First-principles data

crystal, symmetry, method, result
1T-Nb₂CS₂, -, r2SCAN+rVV10, average Bader charge of Nb 1.80 e; average Bader charge of C -1.89 e; average Bader charge of S -0.85 e
tetragonal Ba₅Pd₂Ga, I4/mcm, r2SCAN, average Bader charge of Ba 0.97 e; average Bader charge of Pd -1.44 e; average Bader charge of Ga -1.99 e
tetragonal Fe₃ZnAl₄, P4/mmm, r2SCAN, average Bader charge of Fe -1.03 e; average Bader charge of Zn -0.61 e; average Bader charge of Al 0.92 e
Ni7P3, R-3, r2SCAN, average Bader charge of Ni 0.16 e; average Bader charge of P -0.38 e
Rb2CrBr4Cl2, Cmme, r2SCAN+U+rVV10, average Bader charge of Rb 0.87 e; average Bader charge of Cr 1.54 e; average Bader charge of Br -0.47 e; average Bader charge of Cl -0.70 e
rhombohedral antimony trisulfide (Sb₂S₃), R-3m, r2SCAN+rVV10, average Bader charge of Sb 1.24 e; average Bader charge of S -0.83 e
Y3GaSi3, Imm2, r2SCAN, average Bader charge of Y 1.54 e; average Bader charge of Ga -0.79 e; average Bader charge of Si -1.27 e
orthorhombic Sr₂Ca₆Mn₇FeO₂₄, Amm2, r2SCAN+U, average Bader charge of Sr 1.62 e; average Bader charge of Ca 1.64 e; average Bader charge of Mn 2.03 e; average Bader charge of Fe 1.99 e; average Bader charge of O -1.22 e